Simulation summary

compound	symmetry	system	method	lowest plasmon energy for the electric field along the most conductive direction or averaged over directions [eV]
MgPdAs	F-43m	-	r²SCAN, for the best-conducting or the mean polarisation	2.17
YZr<sub>2</sub>S<sub>4</sub>	C2/m	-	r²SCAN, for the best-conducting or the mean polarisation	2.36
CaLuNi2Ge4	Amm2	-	r²SCAN, for the best-conducting or the mean polarisation	16.17
Ru<sub>2</sub>GaAl<sub>2</sub>	I4/mmm	wavelength: 633, thickness: 10	r²SCAN, for the best-conducting or the mean polarisation	1.27